Computed values

- H-covered Si(001)-2×1, reaction SiCl2(g) + H* → SiHCl2* (insertion in a surface bond) at a surface Ge atom next to Si, 2.36 nm² cell: ωB97M-V//r2SCAN+rVV10 (remark: not checked against measurements) pre-reaction adsorption energy, negative when bound -0.51 eV, reaction energy from separated reactants to product -1.99 eV
- AlCl2F* → AlClF* + Cl* on Al/Co-terminated CoAl(110): optB88-vdW//rev-vdW-DF2 (remark: the same calculation in rev-vdW-DF2 missed its lab check) barrier height from the adsorbed reactant to the transition state 0.10 eV, apparent activation barrier, referenced to the gas-phase reactant -1.94 eV
- amorphous In-Ga-Zn oxide (In:Ga:Zn = 1:1:4), Ga atom (bonded to 4 O; 3.97 Å from the defect) (the lower in coupling of 2 such) at an O vacancy holding one H (charge -1; as H on metal; the missing O was bonded to 4 Zn; nearest metals Zn at 1.5 Å, Zn at 1.7 Å, In at 2.1 Å, Zn at 2.7 Å and Zn at 3.3 Å): HSE06 on r2SCAN geometries (remark: such values missed their lab check; a learned potential made the glass; it may ionize in a larger cell; metals trap two of the electrons, and in HSE06 such forms are almost never as stable as charge +1) ⁷¹Ga quadrupole coupling constant (C_Q) 9.5 MHz
- adsorbate-free Cu (111) facet, C atom (bonded to 3 H and Al; one of 2 alike) of intact adsorbed AlMe2F, coverage 1.14 per nm²: RPBE ΔSCF on r2SCAN+rVV10 geometries (remark: its lab check passed, but had no case like this) C 1s XPS peak position on a Fermi-referenced binding-energy scale calibrated with one measured line 282.88 eV
- Nb5N6 in P63/mcm: r2SCAN+rVV10//rev-vdW-DF2 (remark: not checked against measurements) ΔH_f(298 K) from Nb(s) and N2(g, 1 bar), harmonic approximation -1.352 eV/atom
- NH3* → NH2* + H* on Mo(110) precovered with 8.0 O/nm², 1.12 nm² cell: r2SCAN+rVV10//rev-vdW-DF2 (remark: not checked against measurements) reaction energy at infinite separation of the adsorbed species -0.41 eV
- H abstraction from adsorbed cyclo[CH2CH2CH2CHCH] giving adsorbed cyclo[CH2CH2CHCHCH] and adsorbed H on Ni-terminated δ-Ni2Si(100) (b < a < c setting): optB88-vdW//rev-vdW-DF2 (remark: the same calculation in rev-vdW-DF2 missed its lab check) barrier height from the adsorbed reactant to the transition state 0.99 eV, apparent activation barrier, referenced to the gas-phase reactant -0.57 eV
- gaseous SbBr, name: antimony monobromide: ωB97M-V//ωB97X-D3(BJ) cation relaxation energy (E_relaxed − E_neutral geometry) -0.08 eV, energy of the relaxed anion relative to the anion at the neutral geometry -0.12 eV
- single Au atom on freestanding pristine monolayer InSe: rev-vdW-DF2 on r2SCAN+rVV10 geometries (remark: the same calculation in r2SCAN+rVV10 missed its lab check; may not be converged) penetration transition-state energy vs. free atom -0.55 eV
- O vacancy with 2 of its neighboring O swapped for 2 N, near the a-Al2O3/a-InGaZnO4 interface, 1.2 Å into the amorphous Al2O3 from interface 1: HSE06 (remark: one site in one model; the glass itself may hold the carrier; the defect moves or rebonds away from this site; includes a wider rearrangement of the stack; an unsure charge correction; this method missed its lab check) thermodynamic transition level ε(+4/+3) relative to the valence band maximum of amorphous InGaZnO4 0.90 eV
- cubic diamond (carbon), Cu_C, neutral, 3 unpaired electrons, 1e20 defects/cm³: PBEsol (partly with r2SCAN force constants) + T-matrix and Boltzmann transport (remark: the same calculation in r2SCAN missed its lab check; leaves out scattering by the defect's spin or reorientation; from a small supercell, whose images affect the defect strongly) mode-averaged phonon-defect scattering rate at 4 THz with only the interatomic force constants (IFCs) perturbed 0.23 ns⁻¹, mode-averaged phonon-defect scattering rate at 6 THz with only the interatomic force constants (IFCs) perturbed 1.3 ns⁻¹, mode-averaged phonon-defect scattering rate at 8 THz with only the interatomic force constants (IFCs) perturbed 4.8 ns⁻¹, mode-averaged phonon-defect scattering rate at 12 THz with only the interatomic force constants (IFCs) perturbed 120 ns⁻¹, mode-averaged phonon-defect scattering rate at 16 THz with only the interatomic force constants (IFCs) perturbed 140 ns⁻¹, mode-averaged phonon-defect scattering rate at 24 THz with only the interatomic force constants (IFCs) perturbed 86 ns⁻¹
- wurtzite gallium nitride, Mo_Ga, charge +3, no free-carrier scattering, 1e20 defects/cm³, averaged over directions: PBEsol (partly with r2SCAN force constants) + T-matrix and Boltzmann transport (remark: the same calculation in r2SCAN missed its lab check on dopants that give free carriers; the defect's scattering is probably a little low; from a small supercell, whose images affect the defect strongly) phonon thermal conductivity at room temperature with mean free paths limited to 20 nm by boundary scattering 14.4 W/(m·K), phonon thermal conductivity at room temperature with mean free paths limited to 100 nm by boundary scattering 30.0 W/(m·K), phonon thermal conductivity at room temperature with mean free paths limited to 1000 nm by boundary scattering 60.9 W/(m·K)
- single gas-phase pair of neutral Te and Pb atoms, lowest electronic state found, relative to the separate atoms: scalar-relativistic ωB97M-V (remark: not checked against measurements; lacks spin-orbit coupling, which matters here) pair interaction energy at an interatomic distance of 1.2 Å 154.6 eV, pair interaction energy at an interatomic distance of 1.3 Å 100.9 eV, pair interaction energy at an interatomic distance of 1.4 Å 66.22 eV, pair interaction energy at an interatomic distance of 1.5 Å 43.42 eV, pair interaction energy at an interatomic distance of 1.6 Å 28.09 eV, pair interaction energy at an interatomic distance of 1.8 Å 10.43 eV
- SiO2(101) (α-cristobalite) terminated by 2.4 OH and 2.4 trimethylsilyloxy groups per nm², band of the symmetric C-H stretch of CH3 bonded to Si (12 modes per cell), 1.6 nm² cell: r2SCAN+rVV10 (remark: not checked against measurements; one of several forms of this termination) per-cell infrared absorption intensity for light polarized normal to the surface 16 km/mol
- Rh(111) with a terrace Cl density of 6.0 per nm², etch step *RhCl2 + *Cl → RhCl3(g) (the Rh is an adatom, and takes Cl from the terrace), 0.99 nm² cell: r2SCAN+rVV10 (remark: another form of the site takes a further ligand with no barrier; its electronic state is in doubt; r2SCAN+rVV10's magnetism here may be an artefact) ZPVE correction to the reaction barrier 0.00 eV
- amorphous InGaZnO_x (In/Ga/Zn molar ratio 4/1/1), O atom (neighbours Ga at 1.85 Å (which has 4 O), Zn at 2.00 Å (5 O), In at 2.24 Å (5 O); 2.35 Å from the defect) at an O vacancy holding one H (charge 0; as H on metal; the missing O was bonded to 3 In and 1 Ga; nearest metals In at 1.8 Å, In at 1.9 Å, In at 2.5 Å, In at 3.3 Å and In at 3.4 Å): LAK on r2SCAN geometries (remark: a learned potential made the glass; it may ionize in a larger cell; this form is never the stable one in HSE06) s contribution to the local spin moment in the PAW sphere 0.007 electrons, p-orbital spin population in the atom's PAW sphere 0.062 electrons